Simulation summary

## Ba₅Mg₂O₁₆Si₄Sr [C2]
NEVPT2 results
energy of Ni²⁺'s ³T2 band: 0.80 eV
energy of Ni²⁺'s ³T1(F) band: 1.42 eV
energy of Ni²⁺'s ³T1(P) band: 3.10 eV

## Ag₆AuBi₅Cl₃₆Cs₁₂ [C2/m]
HSEsol results
theoretical band gap: 0.90 eV